With r2SCAN, we obtain for the (20-21) surface of AgF in P63/mmc an ionisation energy of 5.93 eV.
Calculations on the neodymium aluminate perovskite(101̄4) surface in R3̄c with r2SCAN (remark: 4f levels left out) yield an ionisation energy of 6.65 eV.
Calculations on the orthorhombic LiSrBiMoO₆(100) surface in Pna2₁ with r2SCAN yield an ionisation energy of 6.96 eV.
Calculations on the monoclinic Cs₂Hg₂I₄Br₂·H₂O(010) surface in Pc with r2SCAN+rVV10 yield an ionisation energy of 6.59 eV.
Calculations on the α-sodium ferrite(101̄4) surface in R3̄m with r2SCAN+U+rVV10 yield an ionisation energy of 4.29 eV.
With r2SCAN, we obtain for the (30-2) surface of Ga3Al4SbAs6 in C2 an ionisation energy of 5.31 eV.
With r2SCAN+U+rVV10, we obtain for the monoclinic K₂Pd₂V₂OS₇(001) surface in P2₁ an ionisation energy of 4.91 eV.
With r2SCAN+U+rVV10, we obtain for the monoclinic Cu₂Ge₃O₈(100) surface in C2/m an ionisation energy of 6.89 eV.
Calculations on the orthorhombic CoAsP(001) surface in Pbca (nonmagnetic calculation) with r2SCAN yield an ionisation energy of 5.24 eV.
Calculations on the double perovskite La₂NiPtO₆(011) surface with r2SCAN yield an ionisation energy of 4.13 eV.
Calculations on the monoclinic La₃InO₆(112) surface in P2₁/c with r2SCAN yield an ionisation energy of 5.46 eV.
With r2SCAN, we obtain for the orthorhombic Hf₃Sn₇O₂₀(010) surface in Cmmm an ionisation energy of 7.67 eV.